Compound & Symmetry & System & Method & Remark & Net spin moment of the cell [μB] & Largest spin moment on one atom [μB] \\
\hline
monoclinic Pb$_3$SnS$_4$ & P2$_1$/m & v$_\text{Pb}^{0}$ (site 3 of 3), periodic cell with 32 atoms & PBEsol & doubtful & 0.204 & 0.039 \\